cesium thallium bromide CsTlBr3 in Fm-3m by Boltzmann transport at a constant relaxation time (r2SCAN's bands fitted to HSE06's, with spin-orbit coupling) → Fermi surface complexity factor at a hole concentration of 10²¹ cm⁻³ and 600 K 2.5